Simulation summary

compound & symmetry & theory & result \\
\hline
RbGeCl3 & P21/m & r2SCAN+rVV10 & energy above hull 0.0 meV/atom; cohesive energy 3.33 eV/atom; density 2.97 g/cm³ \\
Mg5Zn6Al & Immm, No. 71 & DFT-r2SCAN & resistivity times mean free path along worst axis 9.74 ×10⁻¹⁶ Ω m² \\
CaPd6Sb & P4/mmm, No. 123 & DFT-r2SCAN & mean Bader basin volume (Ca) 11.5 Å³; mean Bader basin volume (Pd) 17.5 Å³; mean Bader basin volume (Sb) 16.7 Å³ \\
CeOs2Si2 & I4/mmm, No. 139 & DFT-r2SCAN & reflectance (450 nm) 43 %; reflectance (550 nm) 43 %; reflectance (633 nm) 47 %; reflectance (650 nm) 48 % \\